DFT results

formula & theory & remark & reaction threshold energy from thermochemistry at 0 K [eV] \\
\hline
gas-phase dissociative electron attachment e⁻ + IrMe → Ir⁻ + CH3 & B2GP-PLYP-D3(BJ)//ωB97X-D3(BJ) & not checked against measurements & 1.35 \\
NH$_2$⁺ + ReO$_2$ + 2e⁻ fragmentation channel of gas-phase ReO$_2$(NH$_2$) under electron impact & PBE0-D3(BJ)//ωB97X-D3(BJ) & not checked against measurements & 15.65 \\
the gas-phase dissociative electron attachment e⁻ + Zr(OEt)2 → Zr(OEt)⁻ + OEt & B2GP-PLYP-D3(BJ)//ωB97X-D3(BJ) & not checked against measurements; a ground state's spin is unsure; spin-contaminated; a structure keeps a stray imaginary mode & 4.74 \\
the gas-phase dissociative electron attachment e⁻ + In(allyl) → In + allyl⁻ & ωB97M-V//ωB97X-D3(BJ) & not checked against measurements; a structure keeps a stray imaginary mode & 1.39 \\